Simulation summary

At the r2SCAN+rVV10 level, Ca₃OTe₂ (C2/c) shows a computed band gap of 2.73 eV. At the HSE06 hybrid DFT level, Ca₄HgCl₈ (C2/m) shows a computed band gap of 4.50 eV. At the HSE06 hybrid DFT level, EuMg2H6 (P4/mmm) shows a computed band gap of 1.53 eV. At the HSE06 hybrid DFT level, NdDyH₂I₄ (P6̄m2) (remark: 4f levels left out) shows a computed band gap of 3.54 eV. According to HSE06 hybrid DFT, BiAuOS (C2/m) has a computed band gap of 0.30 eV. At the HSE06 hybrid DFT level, CuScSnTeSe₂ (Cmcm) shows a computed band gap of 0.38 eV. According to HSE06 hybrid DFT, ZnV₄(PO₄)₆ (P1̄) has a computed band gap of 2.73 eV. At the HSE06 hybrid DFT level, Ni₉S₁₀ (P1̄) shows a computed band gap of 0.00 eV. At the HSE06 hybrid DFT level, Na₂Lu₂B₂TeO₁₀ (P2₁/c) shows a computed band gap of 5.03 eV. According to HSE06 hybrid DFT, NaThON (R3̄m) has a computed band gap of 2.35 eV. At the HSE06 hybrid DFT level, Ca₂ScF₇ (P2₁/c) shows a computed band gap of 9.05 eV. According to HSE06 hybrid DFT, NiCoPd₂Te₆ (R3) has a computed band gap of 0.00 eV.